DFT results

When AuCd-type PtMo (biaxially strained by -1.6% in the (010) plane) is calculated with r2SCAN, the calculated electronic band gap is 0.0 eV. We ran HSE12s on Ag3PdTi4 [P4/mmm] (lattice fixed to that of Sc4PdAg3) and found that its calculated electronic band gap is 0.0 eV.